{"formula": "CaMnFeP2", "sg": "I-4m2", "case": "with the lattice vectors of CaMnFeAs2", "xc": "DFT-PBEsol", "mean distance to the nearest neighbour [Å]": 2.417, "mean distance from the P site to its 4 nearest neighbours [Å]": 2.221}